Within PBEsol, FePt (space group Imm2) (+1.8% shear strain between [100] and [010]) is found to have a density of electronic states g(E) within roughly 0.2 eV on either side of the Fermi level of 0.807 states/eV per atom, a spin polarization P close to the Fermi level of -35.53 %, a highest spin moment of any atom of 2.972 μB, an E_strain of 2.057 meV/atom and a shear stress component of 2.694 GPa. Measurements on unstrained FePt (CuAuI type, P4/mmm) find an ordered moment of 2.8 μB (for Fe, 300 K, atomically ordered).

Within PBE+D3(BJ), PbSiS₄ (space group I4̄, No. 82) is found to have a hole eff. mass (directional harmonic avg.) of 0.637 mₑ.